HSE06 run on CuTa2O6 (copper(II) tantalate) (P-1), (100)-oriented surface, d_slab = 14.6 Å (remark: not the ground state) finished: largest spin moment on one atom = 0.776 μB
PBEsol run on BeCd3Te2Se2 (Cmm2) finished: shear modulus (Hill average) = 18.98 GPa, Young's modulus (Hill average) = 50.63 GPa, highest zone-centre vibration of the computed cell = 425.1 cm⁻¹, energy of mixing from BeCd3Se4 and BeCd3Te4 in the P-43m structure = 15.96 meV/atom, Poisson's ratio (Hill average) = 0.334, longitudinal speed of sound in a polycrystal = 3.663 km/s